Calculated properties

GaInY<sub>2</sub> (Amm2) / PBEsol / speed of sound (longitudinal, polycrystalline): 4.444 km s⁻¹ / polycrystalline shear wave velocity: 2.498 km s⁻¹ / θ<sub>D</sub> from elastic constants: 282.1 K
Ni<sub>2</sub>LaMgP<sub>2</sub> (P-3m1) / PBEsol / DOS within ~0.2 eV of E<sub>F</sub>: 0.478 states/eV per atom
chalcopyrite ZnSiP<sub>2</sub> / rMS-RPBEl / volume: 19.2 Å3/atom
Ir<sub>2</sub>SrAs<sub>2</sub> (I4/mmm) / PBEsol / volume: 19.6 Å3/atom